First-principles data

| crystal | symmetry | system | functional | half the trace of the surface stress tensor (tensile positive) [N/m] |
|---|---|---|---|---|
| Li3Ga2 | R-3m | (0001) surface, ending in half a plane of Li over Li and Ga | r²SCAN | 0.6 |
| hexagonal La3TiSb5 | P63/mcm, hexagonal | (10-11) face, terminated by half a layer of TiSb2 over La | r²SCAN+rVV10 | 1.5 |
| CrRh2Se4 | C2/m | (20-1) surface, ending in Se over Rh, Se and Cr | r²SCAN | 1.1 |
| monoclinic ordered In0.5Ga0.5Br2 | P2/c, monoclinic | (010) face, terminated by 2 Br over In | r²SCAN+rVV10 | -0.1 |
| orthorhombic ScGe3 | Cmcm, orthorhombic | (001) face, terminated by ScGe3 over ScGe3 | r²SCAN | 1.2 |
| tetragonal AgAuF4 | I4/mcm, tetragonal | (001) face, terminated by half a layer of Ag over 2 F | r²SCAN | -0.6 |
| orthorhombic Au2Al | Pnma, orthorhombic | (013) face, terminated by AuAl over Au | r²SCAN | 2.0 |
| B19 TiPd | Pmma, orthorhombic | (100) face, terminated by TiPd over TiPd | r²SCAN | 1.4 |
| cubic Y4C3 | I-43d, cubic | (110) face, terminated by half a layer of Y over Y | r²SCAN | 1.8 |
| La2MgCu2 | P4/mbm | (110) surface, ending in half a plane of Mg over La | r²SCAN | 0.2 |
| tetragonal ThBi2 | P4/nmm, tetragonal | (100) face, terminated by ThBi2 over ThBi2 | r²SCAN+rVV10 | 1.0 |
| monoclinic Ba2ZnSbP | P21/m, monoclinic | (001) face, terminated by Ba over Sb | r²SCAN+rVV10 | 0.2 |
| tetragonal Mo5Si3 | - | (110) face, terminated by half a layer of Si over 2 Mo | r²SCAN | 3.4 |
| monoclinic WNi4P16 | C2/c, monoclinic | (001) face, terminated by P over P and NiP | r²SCAN | 1.7 |
| hexagonal MgAu2Ga | P63/mmc, hexagonal | (0001) face, terminated by half a layer of Mg over Au | r²SCAN | 0.5 |
| monoclinic Ca2Pt2Ge | C2/c, monoclinic | (110) face, terminated by Ca over Pt | r²SCAN | 1.5 |
| orthorhombic Sc4AsTe3 | Cmmm, orthorhombic | (110) face, terminated by half a layer of Te over 2 Sc | r²SCAN | 1.0 |
| Zn2SeS | P-4m2 | (112) surface, ending in Zn2SeS over Zn2SeS | r²SCAN | 0.3 |
| MnCu4Sn | F-43m | (100) surface, ending in half a plane of Mn over 2 Cu | r²SCAN | 0.1 |
| tetragonal Hf2Ga | I4/mcm, tetragonal | (101) face, terminated by Hf over Ga | r²SCAN | 2.2 |
| tetragonal Ta3Si2 | P4/mbm, tetragonal | (201) face, terminated by Si over Ta | r²SCAN | 2.4 |
| monoclinic TaCo2B | P21/c, monoclinic | (001) face, terminated by Ta over B | r²SCAN | 3.3 |
| tetragonal LiBa2N | P42/nmc, tetragonal | (110) face, terminated by LiBa over N | r²SCAN+rVV10 | 0.3 |
| monoclinic CaCu2Sn2 | C2/m, monoclinic | (100) face, terminated by half a layer of Ca over Sn | r²SCAN | -0.5 |
| FeB-type ZrGe | - | (100) face, terminated by Ge over Zr | r²SCAN | 2.0 |
| half-Heusler TiRhSb | F-43m | (100) surface, ending in half a plane of Rh over TiSb | r²SCAN | 1.6 |
| orthorhombic LaAu | Pnma, orthorhombic | (100) face, terminated by Au over La | r²SCAN | 0.3 |
| orthorhombic Y6Mg5Zn | Cmmm, orthorhombic | (100) face, terminated by Y6Mg5Zn over Y6Mg5Zn | r²SCAN | 0.4 |
| orthorhombic HfCoGe | Pnma, orthorhombic | (101) face, terminated by Ge over 2 Hf | r²SCAN | 0.9 |
| HfZr2FeCu2Al3 | Amm2 | (010) surface, ending in Zr over Cu | r²SCAN | 1.3 |
| alpha-Sr2CrO4 | I4/mmm, tetragonal | (001) face, terminated by O over Sr | r²SCAN+U | 1.2 |
| orthorhombic Sc2ZrN3 | Immm, orthorhombic | (011) face, terminated by half a layer of Zr over N | r²SCAN | 0.7 |